Relaxed structures from a DFT study of these cases:
- C on Ga's site with added H near the interface of Al2O3 on GaN(0001)
- C on Ga's site near the interface of Al2O3 on GaN(0001)

They can include metastable forms and reference structures, such as a clean host or a free molecule. Learned potentials proposed many of the starting structures, and made any amorphous part.

A periodic cell (Al52CGa74H5N75O79, charge +4), relaxed in r2SCAN:
286
Lattice="11.4785 0 0 -0.4415 11.47 0 -0.3313 -0.3754 23.6772" pbc="T T T"
N 7.879 5.484 0.038
N 0.818 10.075 0.038
N 8.761 2.442 0.099
N 2.544 3.999 0.084
N 10.972 4.778 0.138
N 6.566 0.159 0.237
N 0.356 1.681 0.19
N 4.772 6.254 0.173
N 6.984 8.543 0.159
N 3.933 9.352 0.215
N 1.705 7.053 0.256
N 10.061 7.823 0.283
N 9.18 10.889 0.26
Ga 5.193 1.474 0.661
Ga 2.178 2.188 0.687
Ga 7.378 3.727 0.663
Ga 4.335 4.462 0.742
Ga 2.567 10.615 0.733
Ga 8.324 0.721 0.843
Ga 10.489 3.001 0.762
Ga 1.241 5.239 0.8
Ga 9.589 5.998 0.798
Ga 6.577 6.742 0.774
Ga 3.502 7.56 0.821
Ga 0.356 8.344 0.821
Ga 5.697 9.82 0.837
Ga 10.985 11.327 0.777
Ga 8.705 9.084 0.868
N 5.216 1.45 2.659
N 2.128 2.21 2.671
N 10.51 2.974 2.723
N 7.412 3.73 2.675
N 4.327 4.498 2.712
N 1.235 5.266 2.748
N 6.544 6.795 2.743
N 2.554 10.625 2.709
N 10.966 11.373 2.736
N 8.306 0.691 2.783
N 9.62 6.012 2.756
N 3.447 7.567 2.766
N 0.357 8.323 2.766
N 8.73 9.099 2.805
N 5.66 9.862 2.783
Ga 3.463 0.944 3.282
Ga 0.361 1.701 3.313
Ga 5.657 3.225 3.319
Ga 2.567 3.994 3.327
Ga 6.528 0.19 3.369
Ga 8.736 2.485 3.361
Ga 10.948 4.751 3.377
Ga 7.848 5.502 3.353
Ga 4.777 6.283 3.351
Ga 1.682 7.045 3.376
Ga 10.053 7.801 3.365
Ga 6.967 8.577 3.407
Ga 3.881 9.36 3.359
Ga 0.807 10.102 3.359
Ga 9.191 10.883 3.384
N 6.531 0.198 5.344
N 3.462 0.957 5.265
N 0.364 1.698 5.303
N 8.746 2.47 5.338
N 5.65 3.249 5.296
N 2.554 4.008 5.311
N 7.843 5.53 5.321
N 4.756 6.322 5.319
N 1.658 7.048 5.341
N 10.033 7.807 5.33
N 3.849 9.381 5.344
N 0.795 10.087 5.332
N 10.944 4.749 5.356
N 6.957 8.618 5.369
N 9.207 10.886 5.368
Ga 2.143 2.208 5.813
Ga -0.056 -0.085 5.896
Ga 5.209 1.48 5.929
Ga 7.415 3.752 5.938
Ga 4.329 4.532 5.905
Ga 6.53 6.819 5.944
Ga 3.418 7.585 5.945
Ga 0.308 8.3 5.917
Ga 2.54 10.676 5.879
Ga 8.307 0.683 5.968
Ga 10.508 2.96 5.959
Ga 1.226 5.275 5.965
Ga 9.602 6.026 5.958
Ga 8.738 9.098 5.975
Ga 5.614 9.891 5.97
H 1.324 3.105 7.618
N 8.352 0.643 7.949
N 5.154 1.516 7.901
N 1.994 2.374 7.893
N 7.427 3.754 7.901
N 4.351 4.583 7.867
N 9.598 6.024 7.928
N 6.54 6.866 7.905
N 3.375 7.613 7.909
N 0.209 8.214 7.923
N 5.491 9.93 7.936
N 2.308 10.984 7.903
N -0.22 11.276 7.939
N 10.543 2.907 7.957
N 1.211 5.252 7.97
N 8.724 9.116 7.95
C 0.972 10.506 8.145
N 1.077 9.245 8.382
Ga 6.497 0.222 8.547
Ga 8.729 2.46 8.539
Ga 5.655 3.297 8.503
Ga 7.826 5.552 8.549
Ga 4.769 6.39 8.48
Ga 6.903 8.685 8.515
Ga 3.639 9.438 8.541
Ga 3.444 1.105 8.639
Ga 2.673 4.175 8.628
Ga 10.884 4.752 8.587
Ga 1.647 7.051 8.592
Ga 9.957 7.785 8.645
Ga 9.265 10.83 8.618
Ga 0.308 1.613 8.709
N 5.591 3.313 10.43
N 4.734 6.402 10.412
N 6.443 0.301 10.496
N 8.703 2.492 10.479
N 2.582 4.079 10.542
N 7.783 5.58 10.516
N 6.956 8.749 10.457
N 3.726 9.481 10.503
N 3.323 1.013 10.569
N 10.842 4.789 10.56
N 1.627 7.13 10.59
N 10.034 7.809 10.599
N 9.256 10.933 10.582
N 0.319 1.69 10.661
Ga 1.172 5.301 11.03
Ga 6.482 6.928 11.032
Ga 5.573 9.979 11.05
Ga 7.356 3.769 11.052
Ga 4.376 4.638 11.099
Ga 3.438 7.657 11.106
Ga 8.234 0.719 11.154
Ga 5.132 1.585 11.177
Ga 2.084 2.333 11.233
Ga 10.416 2.997 11.153
Ga 8.741 9.16 11.153
Ga 9.491 6.044 11.301
Ga 2.507 10.72 11.319
Ga 0.264 8.249 11.392
O 0.69 10.13 11.359
Ga 11.285 0.021 11.542
H 8.3 0.593 12.684
O 1.014 5.117 12.841
O 6.562 7.412 12.795
O 7.251 3.391 12.864
O 4.71 4.783 12.943
O 3.86 7.565 12.899
O 5.358 10.03 12.89
O 4.784 1.913 12.954
O 1.762 2.572 13.035
O 9.123 8.972 12.991
O 10.319 3.01 13.077
O 9.002 6.143 13.164
O 2.586 10.955 13.243
O 0.191 7.896 13.305
O -0.064 0.096 13.549
Al 8.098 7.659 13.639
Al 5.548 3.31 13.764
Al 0.389 3.7 13.794
Al 5.313 8.37 13.83
Al 8.632 2.9 13.886
Al 3.998 6.105 13.915
Al 0.809 6.391 14.035
Al 4.244 10.874 13.986
Al 1.141 11.155 14.309
Al 10.468 8.962 14.353
Al 2.723 2.508 14.525
O 8.567 1.282 14.709
O -0.362 5.223 14.823
O 2.424 6.193 14.766
Al 10.13 0.422 14.93
O 6.987 8.547 14.85
O 4.089 3.547 15.03
Al 9.279 5.703 14.967
O 5.09 6.849 15.04
O 4.325 9.436 15.018
O 5.216 0.612 15.152
O 6.631 2.931 15.207
O 8.959 3.968 15.19
O 9.648 7.563 15.198
O 0.593 9.736 15.24
O 1.288 3.296 15.336
O 9.401 10.198 15.258
O 2.184 0.974 15.393
Al 6.929 1.142 15.571
O 7.512 5.87 15.69
Al 7.921 9.579 15.974
Al 6.495 7.256 16.152
O 10.805 1.35 16.287
Al 7.466 4.129 16.333
O 7.002 10.973 16.394
Al 2.424 6.494 16.522
Al 0.985 2.008 16.643
Al -0.159 5.006 16.627
Al 4.086 9.148 16.712
Al 4.655 0.882 16.832
Al 4.348 3.957 16.757
O 0.737 6.452 16.836
O 2.557 8.246 16.766
Al 0.971 9.14 16.92
O 9.715 5.75 17.018
O 7.948 8.223 17.112
Al 9.604 7.544 17.174
O 6.276 1.46 17.292
O 3.806 2.354 17.346
O 5.944 4.453 17.393
O 3.242 5.212 17.404
O 5.312 7.999 17.352
O 10.778 8.877 17.424
O -0.008 3.456 17.472
O 4.021 10.739 17.531
Al 9.867 2.318 17.692
O 8.607 3.602 17.71
Al 7.281 0.26 18.006
O 1.581 1.416 18.239
O 8.835 0.938 18.257
O 1.595 9.849 18.469
Al 9.089 5.096 18.684
O 9.762 7.274 19.033
Al 3.306 2.317 19.096
Al 5.094 7.644 19.084
Al 10.306 9.252 19.15
Al 5.905 4.606 19.237
O 6.004 10.796 19.247
Al 1.579 -0.056 19.259
O 2.132 3.698 19.341
O 8.716 10.079 19.35
O -0.577 10.972 19.302
O 10.594 2.13 19.37
Al 0.321 3.419 19.416
O 10.756 4.929 19.411
Al 2.937 5.322 19.392
O 4.664 5.98 19.419
O 1.699 6.645 19.419
O 3.783 8.803 19.415
Al 4.183 10.629 19.448
Al 9.915 0.461 19.6
O 3.478 0.568 19.629
O 4.819 3.248 19.691
O 7.582 5.112 19.669
Al 1.982 8.439 19.672
Al -0.17 6.648 19.817
O 6.526 8.056 19.937
Al 7.161 9.637 19.878
O 0.177 8.494 20.107
O 1.628 -0.308 21.148
O 9.305 0.619 21.317
O 6.761 2.082 21.309
O 0.533 3.57 21.316
O 3.052 5.128 21.31
O 4.043 10.595 21.361
O 3.389 2.273 21.512
O 5.833 4.765 21.504
O 10.807 6.286 21.549
O 2.09 8.631 21.489
Al 5.268 2.926 21.56
O 8.997 3.837 21.573
O 7.268 9.727 21.64
Al 3.204 0.434 21.693
Al 7.634 5.106 21.652
O 8.042 6.889 21.715
O 4.857 7.621 21.744
O 10.05 9.247 21.727
Al 0.508 9.561 21.768
Al 8.37 2.117 21.885
Al 2.237 3.636 21.878
Al 10.629 4.5 21.942
Al 6.657 8.042 21.899
Al 4.496 5.88 21.987
Al 3.705 8.978 22.045
Al 9.649 7.506 22.128
Al 8.789 10.475 22.11
H 0.006 1.292 22.845
H 6.271 -0.26 22.893
H 1.379 6.704 22.913
N 5.279 2.855 23.632
N 3.121 0.505 23.657

A periodic cell (Al52CGa74H5N75O79, charge +4), relaxed in r2SCAN:
286
Lattice="11.4785 0 0 -0.4415 11.47 0 -0.3313 -0.3754 23.6772" pbc="T T T"
N 7.876 5.493 0.035
N 0.818 10.085 0.045
N 8.761 2.45 0.094
N 2.54 4.006 0.086
N 10.967 4.786 0.132
N 6.561 0.169 0.242
N 0.356 1.691 0.192
N 4.769 6.263 0.168
N 6.982 8.548 0.158
N 3.926 9.361 0.219
N 1.702 7.062 0.251
N 10.059 7.832 0.284
N 9.178 10.895 0.26
Ga 5.187 1.482 0.67
Ga 2.176 2.197 0.694
Ga 7.379 3.735 0.656
Ga 4.33 4.473 0.737
Ga 2.565 10.627 0.744
Ga 8.326 0.73 0.837
Ga 10.487 3.012 0.758
Ga 1.235 5.25 0.794
Ga 9.587 6.006 0.796
Ga 6.574 6.748 0.772
Ga 3.497 7.565 0.819
Ga 0.354 8.351 0.82
Ga 5.696 9.824 0.83
Ga 10.983 11.338 0.776
Ga 8.704 9.09 0.869
N 5.211 1.46 2.678
N 2.127 2.225 2.679
N 10.508 2.989 2.716
N 7.417 3.743 2.663
N 4.323 4.515 2.702
N 1.229 5.284 2.739
N 6.542 6.805 2.74
N 2.558 10.647 2.729
N 10.967 11.387 2.733
N 8.312 0.702 2.775
N 9.618 6.027 2.752
N 3.443 7.576 2.762
N 0.356 8.336 2.764
N 8.731 9.109 2.804
N 5.663 9.866 2.773
Ga 6.54 0.189 3.347
Ga 3.453 0.97 3.313
Ga 0.355 1.717 3.311
Ga 5.661 3.253 3.298
Ga 2.563 4.017 3.322
Ga 3.887 9.366 3.349
Ga 8.736 2.497 3.357
Ga 10.946 4.766 3.374
Ga 7.849 5.515 3.35
Ga 4.775 6.296 3.351
Ga 1.679 7.058 3.379
Ga 10.054 7.813 3.366
Ga 6.97 8.583 3.407
Ga 0.802 10.113 3.353
Ga 9.195 10.893 3.382
N 6.559 0.187 5.316
N 3.445 1.004 5.348
N 0.341 1.719 5.291
N 8.741 2.484 5.332
N 5.661 3.29 5.267
N 2.547 4.058 5.29
N 10.938 4.768 5.348
N 7.845 5.548 5.316
N 4.756 6.338 5.318
N 1.654 7.073 5.342
N 10.035 7.823 5.33
N 3.862 9.384 5.331
N 0.793 10.101 5.327
N 6.963 8.626 5.37
N 9.22 10.894 5.365
Ga 5.287 1.51 5.835
Ga 2.543 10.658 5.835
Ga -0.047 -0.065 5.898
Ga 2.062 2.312 5.863
Ga 7.422 3.774 5.937
Ga 4.322 4.549 5.906
Ga 6.529 6.828 5.948
Ga 0.305 8.316 5.929
Ga 8.327 0.692 5.964
Ga 10.5 2.985 5.964
Ga 1.212 5.3 5.976
Ga 9.6 6.043 5.958
Ga 3.416 7.593 5.952
Ga 8.741 9.11 5.981
Ga 5.621 9.893 5.971
N 5.285 1.529 7.826
N 8.377 0.643 7.942
N 2.066 2.368 7.881
N 10.532 2.929 7.946
N 7.43 3.766 7.898
N 4.314 4.569 7.864
N 9.588 6.038 7.924
N 6.527 6.865 7.908
N 3.372 7.623 7.916
N 0.202 8.239 7.935
N 5.495 9.926 7.937
N 2.358 10.93 7.925
N -0.179 11.312 7.929
Ga 3.483 1.191 7.981
N 1.187 5.293 7.963
N 8.728 9.13 7.955
C 0.987 10.518 8.155
N 1.064 9.26 8.425
Ga 6.535 0.203 8.539
Ga 8.736 2.463 8.535
Ga 5.654 3.32 8.493
Ga 2.572 4.095 8.546
Ga 7.824 5.558 8.548
Ga 4.747 6.369 8.477
Ga 6.907 8.681 8.519
Ga 0.402 1.716 8.631
Ga 10.884 4.762 8.569
Ga 1.641 7.062 8.598
Ga 9.953 7.79 8.647
Ga 3.649 9.435 8.57
Ga 9.303 10.848 8.615
H 3.05 0.662 9.881
N 5.578 3.28 10.418
N 4.732 6.372 10.41
N 6.451 0.274 10.482
N 8.696 2.48 10.476
N 2.562 4.044 10.511
N 10.833 4.782 10.549
N 7.774 5.564 10.516
N 6.956 8.734 10.462
N 3.728 9.452 10.539
N 0.327 1.69 10.631
N 1.622 7.117 10.598
N 10.026 7.794 10.602
N 9.271 10.924 10.58
N 3.288 0.911 10.839
Ga 7.345 3.753 11.049
Ga 1.169 5.28 11.014
Ga 6.476 6.91 11.034
Ga 8.242 0.705 11.149
Ga 10.416 2.987 11.131
Ga 4.348 4.603 11.071
Ga 3.439 7.616 11.109
Ga 5.578 9.961 11.062
Ga 5.157 1.55 11.173
Ga 8.743 9.154 11.153
Ga 2.049 2.342 11.271
Ga 9.483 6.027 11.3
Ga 0.249 8.22 11.404
O 0.683 10.095 11.417
Ga 11.301 0.023 11.529
Ga 2.513 10.579 11.503
H 8.288 0.569 12.679
O 1.006 5.112 12.832
O 6.555 7.4 12.796
O 7.248 3.392 12.864
O 4.687 4.748 12.927
O 3.856 7.547 12.907
O 5.344 10.02 12.902
O 4.843 1.862 12.951
O 9.117 8.965 12.993
O 1.748 2.578 13.074
O 10.31 3.007 13.065
O 8.995 6.134 13.166
O 0.184 7.888 13.318
O 2.581 10.893 13.368
O -0.068 0.102 13.565
Al 8.092 7.65 13.638
Al 5.543 3.288 13.758
Al 0.366 3.707 13.795
Al 5.31 8.349 13.839
Al 8.63 2.899 13.879
Al 3.998 6.077 13.911
Al 0.811 6.384 14.031
Al 4.265 10.861 14.034
Al 10.456 8.956 14.359
Al 1.11 11.156 14.367
Al 2.677 2.528 14.579
O 8.553 1.282 14.705
O -0.373 5.225 14.812
O 2.424 6.175 14.763
Al 10.114 0.422 14.937
O 6.982 8.532 14.854
O 4.074 3.536 15.035
Al 9.274 5.697 14.971
O 5.088 6.819 15.042
O 4.359 9.416 15.048
O 5.208 0.613 15.184
O 6.617 2.933 15.216
O 8.955 3.959 15.192
O 9.635 7.559 15.201
O 0.567 9.725 15.267
O 9.388 10.196 15.262
O 2.139 0.993 15.434
O 1.248 3.322 15.367
Al 6.923 1.149 15.583
O 7.513 5.863 15.701
Al 7.909 9.572 15.977
Al 6.488 7.243 16.158
O 10.78 1.35 16.302
Al 7.463 4.126 16.34
O 6.997 10.972 16.4
Al 2.428 6.485 16.517
Al -0.15 4.989 16.613
Al 0.954 2.007 16.669
Al 4.085 9.138 16.735
Al 4.349 3.952 16.763
O 0.741 6.44 16.828
O 2.554 8.238 16.77
Al 4.657 0.883 16.862
Al 0.96 9.117 16.932
O 9.726 5.741 17.01
O 7.939 8.218 17.119
Al 9.592 7.532 17.173
O 6.278 1.463 17.31
O 3.801 2.354 17.36
O 5.94 4.453 17.401
O 3.242 5.208 17.408
O 5.306 7.98 17.363
O 10.768 8.857 17.439
O -0.025 3.453 17.493
O 4.018 10.734 17.545
Al 9.847 2.326 17.712
O 8.598 3.614 17.723
Al 7.278 0.254 18.014
O 8.825 0.938 18.272
O 1.566 1.422 18.261
O 1.586 9.843 18.474
Al 9.091 5.123 18.692
O 9.743 7.234 19.033
Al 3.3 2.318 19.112
Al 5.089 7.638 19.095
Al 5.903 4.605 19.242
Al 10.3 9.253 19.154
Al 1.574 -0.059 19.266
O 2.126 3.7 19.349
O 5.999 10.791 19.254
O -0.582 10.969 19.308
O 10.583 2.127 19.385
Al 0.315 3.411 19.427
O 10.751 4.918 19.435
Al 2.931 5.32 19.394
O 4.657 5.976 19.431
O 1.693 6.643 19.421
O 3.776 8.799 19.419
O 8.71 10.072 19.35
Al 4.179 10.626 19.459
Al 9.911 0.459 19.607
O 3.473 0.565 19.632
O 4.816 3.248 19.698
O 7.577 5.119 19.674
Al 1.973 8.434 19.676
Al -0.175 6.639 19.822
O 6.522 8.053 19.943
Al 7.158 9.633 19.881
O 0.163 8.483 20.105
O 1.623 -0.307 21.153
O 9.3 0.618 21.32
O 6.755 2.078 21.313
O 0.528 3.561 21.324
O 3.044 5.13 21.314
O 4.036 10.596 21.367
O 3.382 2.273 21.512
O 5.83 4.766 21.509
O 2.08 8.632 21.491
Al 5.266 2.928 21.564
O 8.99 3.84 21.573
O 10.806 6.291 21.556
O 7.266 9.728 21.643
Al 3.199 0.436 21.698
Al 7.631 5.112 21.65
O 8.042 6.895 21.716
O 4.85 7.627 21.746
O 10.05 9.252 21.729
Al 0.502 9.565 21.775
Al 8.367 2.12 21.881
Al 2.231 3.637 21.881
Al 10.624 4.502 21.934
Al 6.654 8.043 21.902
Al 4.492 5.883 21.983
Al 9.648 7.51 22.129
Al 3.696 8.98 22.05
Al 8.785 10.476 22.113
H 0.011 1.304 22.846
H 6.262 -0.242 22.897
H 1.375 6.715 22.907
N 5.275 2.86 23.636
N 3.118 0.513 23.663

A periodic cell (Al52CGa74H5N75O79, charge +4), relaxed in r2SCAN:
286
Lattice="11.4785 0 0 -0.4415 11.47 0 -0.3313 -0.3754 23.6772" pbc="T T T"
N 7.875 5.492 0.046
N 0.816 10.086 0.048
N 8.758 2.451 0.104
N 2.541 4.009 0.088
N 10.969 4.788 0.144
N 6.559 0.169 0.247
N 0.353 1.693 0.192
N 4.767 6.262 0.181
N 6.982 8.551 0.168
N 3.929 9.361 0.225
N 1.703 7.062 0.262
N 10.058 7.832 0.288
N 9.176 10.898 0.268
Ga 5.184 1.483 0.674
Ga 2.175 2.199 0.692
Ga 7.371 3.734 0.668
Ga 2.565 10.628 0.743
Ga 8.319 0.731 0.847
Ga 10.485 3.011 0.767
Ga 4.329 4.47 0.753
Ga 1.24 5.248 0.808
Ga 9.585 6.008 0.805
Ga 6.572 6.75 0.781
Ga 3.497 7.568 0.83
Ga 0.353 8.352 0.823
Ga 5.694 9.828 0.845
Ga 10.982 11.343 0.781
Ga 8.704 9.091 0.876
N 5.2 1.457 2.673
N 2.123 2.226 2.671
N 10.504 2.988 2.726
N 7.402 3.738 2.679
N 4.319 4.508 2.723
N 2.55 10.641 2.724
N 10.959 11.396 2.744
N 8.297 0.702 2.788
N 1.233 5.279 2.755
N 9.613 6.028 2.764
N 6.536 6.806 2.75
N 3.441 7.577 2.776
N 0.354 8.333 2.77
N 8.73 9.109 2.816
N 5.657 9.87 2.791
Ga 3.443 0.967 3.313
Ga 0.366 1.729 3.325
Ga 5.647 3.233 3.329
Ga 0.795 10.115 3.344
Ga 6.517 0.201 3.372
Ga 8.73 2.498 3.364
Ga 2.559 4.001 3.351
Ga 10.945 4.765 3.377
Ga 7.839 5.509 3.355
Ga 4.77 6.292 3.361
Ga 1.677 7.055 3.389
Ga 10.056 7.813 3.378
Ga 6.965 8.584 3.414
Ga 3.877 9.37 3.362
Ga 9.183 10.899 3.381
N 6.521 0.205 5.345
N 3.421 0.984 5.299
N 0.362 1.738 5.314
N 8.737 2.486 5.338
N 5.634 3.249 5.305
N 2.542 4.027 5.322
N 10.938 4.768 5.347
N 7.832 5.536 5.321
N 4.75 6.335 5.331
N 0.769 10.116 5.319
N 1.65 7.07 5.357
N 10.049 7.823 5.353
N 6.963 8.627 5.38
N 3.843 9.393 5.355
N 9.201 10.905 5.378
Ga -0.064 -0.037 5.844
Ga 2.518 10.685 5.838
Ga 5.187 1.477 5.939
Ga 7.397 3.756 5.942
Ga 4.317 4.539 5.918
Ga 9.593 6.029 5.943
Ga 0.327 8.337 5.942
Ga 8.293 0.704 5.965
Ga 2.115 2.26 5.959
Ga 10.499 2.99 5.963
Ga 1.216 5.284 5.978
Ga 6.525 6.825 5.951
Ga 3.412 7.594 5.957
Ga 8.746 9.111 5.978
Ga 5.616 9.899 5.97
N 8.339 0.658 7.944
N 5.142 1.454 7.908
N 2.117 2.3 7.939
N 10.511 2.95 7.943
N 7.39 3.738 7.904
N 4.316 4.573 7.873
N 9.567 5.992 7.909
N 6.534 6.865 7.911
N 3.374 7.628 7.93
N 5.522 9.92 7.941
N 2.195 10.747 7.898
N 0.248 -0.049 7.973
N 1.192 5.279 7.968
N 0.304 8.211 7.963
N 8.784 9.126 7.958
C 0.866 10.579 8.195
Ga 8.722 2.472 8.542
Ga 5.607 3.267 8.499
Ga 2.584 4.064 8.545
Ga 7.799 5.528 8.55
Ga 4.758 6.36 8.489
Ga 6.94 8.672 8.522
Ga 6.501 0.222 8.559
Ga 3.39 1.048 8.605
Ga 0.404 1.805 8.648
Ga 10.887 4.758 8.576
Ga 1.678 7.025 8.626
Ga 9.964 7.711 8.602
Ga 3.73 9.403 8.578
Ga 9.244 10.889 8.613
N 0.51 9.393 8.81
H -0.343 9.579 9.326
N 5.586 3.289 10.427
N 4.746 6.386 10.417
N 6.462 0.286 10.506
N 8.706 2.488 10.48
N 2.577 4.055 10.507
N 7.789 5.567 10.516
N 6.98 8.737 10.46
N 3.75 9.461 10.527
N 3.331 0.952 10.562
N 0.328 1.713 10.634
N 10.847 4.793 10.552
N 1.649 7.115 10.617
N 10.066 7.803 10.571
N 9.283 10.931 10.576
Ga 7.348 3.755 11.048
Ga 1.189 5.274 11.025
Ga 6.491 6.913 11.037
Ga 10.424 3 11.142
Ga 4.357 4.613 11.074
Ga 3.458 7.634 11.126
Ga 8.77 9.152 11.141
Ga 5.602 9.968 11.07
Ga 8.248 0.717 11.16
Ga 5.125 1.56 11.169
Ga 2.101 2.313 11.213
Ga 9.501 6.036 11.293
Ga 0.288 8.23 11.424
O 0.695 10.134 11.444
Ga 2.525 10.698 11.354
Ga 11.302 0.057 11.546
H 8.337 0.575 12.687
O 1.021 5.099 12.84
O 6.572 7.407 12.797
O 7.252 3.378 12.861
O 4.709 4.768 12.928
O 3.874 7.557 12.916
O 5.375 10.021 12.904
O 4.784 1.897 12.951
O 1.775 2.549 13.026
O 9.144 8.96 12.979
O 10.322 3.005 13.07
O 9.012 6.14 13.157
O 0.199 7.875 13.321
O 2.605 10.941 13.268
O -0.059 0.121 13.557
Al 8.11 7.657 13.637
Al 5.549 3.299 13.755
Al 0.398 3.679 13.785
Al 5.325 8.359 13.841
Al 8.638 2.896 13.88
Al 4.013 6.086 13.917
Al 0.821 6.368 14.041
Al 4.261 10.866 14.001
Al 1.144 11.154 14.31
Al 10.477 8.954 14.357
Al 2.731 2.496 14.518
O 8.57 1.282 14.711
O -0.36 5.211 14.824
O 2.437 6.178 14.766
Al 10.135 0.423 14.932
O 6.997 8.54 14.851
O 4.091 3.544 15.026
Al 9.285 5.697 14.962
O 5.102 6.833 15.046
O 4.345 9.428 15.03
O 5.224 0.61 15.16
O 6.629 2.93 15.207
O 8.959 3.964 15.186
O 9.648 7.558 15.197
O 0.593 9.733 15.237
O 9.404 10.196 15.25
O 1.293 3.284 15.328
O 2.192 0.968 15.4
Al 6.935 1.144 15.576
O 7.522 5.867 15.694
Al 7.926 9.578 15.973
Al 6.503 7.251 16.158
O 10.809 1.348 16.294
Al 7.468 4.126 16.329
O 7.01 10.973 16.398
Al 2.432 6.493 16.519
Al 0.992 2.005 16.642
Al -0.155 5.007 16.628
Al 4.093 9.147 16.722
Al 4.661 0.883 16.838
Al 4.35 3.957 16.753
O 0.742 6.456 16.822
O 2.563 8.246 16.766
Al 0.975 9.137 16.918
O 9.722 5.749 17.024
O 7.953 8.224 17.115
Al 9.606 7.543 17.177
O 6.282 1.46 17.297
O 3.811 2.356 17.348
O 5.946 4.453 17.392
O 3.244 5.211 17.406
O 5.318 7.995 17.358
O 10.781 8.878 17.421
O 0 3.458 17.473
O 4.026 10.74 17.538
Al 9.872 2.315 17.693
O 8.61 3.598 17.707
Al 7.287 0.258 18.01
O 1.587 1.417 18.241
O 8.839 0.938 18.262
O 1.596 9.849 18.469
Al 9.089 5.088 18.684
O 9.765 7.283 19.036
Al 3.306 2.319 19.097
Al 5.097 7.646 19.089
Al 10.309 9.254 19.148
Al 5.905 4.607 19.234
Al 1.582 -0.055 19.26
O 2.133 3.701 19.347
O 6.008 10.798 19.253
O -0.574 10.975 19.302
O 10.598 2.133 19.372
Al 0.322 3.424 19.42
O 10.755 4.932 19.415
Al 2.938 5.325 19.394
O 4.665 5.982 19.422
O 1.698 6.649 19.42
O 3.784 8.805 19.419
O 8.719 10.08 19.357
Al 4.186 10.632 19.455
Al 9.918 0.463 19.606
O 3.481 0.571 19.634
O 4.818 3.252 19.695
O 7.582 5.112 19.67
Al 1.982 8.442 19.676
Al -0.171 6.652 19.823
O 6.526 8.06 19.945
Al 7.164 9.639 19.885
O 0.177 8.5 20.112
O 1.629 -0.304 21.15
O 9.306 0.625 21.323
O 6.758 2.087 21.318
O 0.531 3.576 21.321
O 3.051 5.135 21.313
O 4.043 10.599 21.368
O 3.388 2.279 21.518
O 5.831 4.771 21.513
O 2.09 8.635 21.495
Al 5.265 2.933 21.566
O 8.996 3.843 21.579
O 10.805 6.293 21.554
O 7.269 9.731 21.648
Al 3.204 0.44 21.697
Al 7.631 5.112 21.657
O 8.041 6.894 21.721
O 10.052 9.254 21.737
O 4.855 7.627 21.753
Al 0.507 9.567 21.774
Al 8.368 2.123 21.89
Al 2.236 3.642 21.882
Al 10.628 4.507 21.948
Al 6.656 8.047 21.907
Al 4.494 5.885 21.995
Al 9.648 7.513 22.132
Al 3.703 8.984 22.055
Al 8.789 10.481 22.117
H 0.003 1.305 22.847
H 6.261 -0.248 22.903
H 1.379 6.712 22.918
N 5.273 2.863 23.641
N 3.116 0.513 23.661
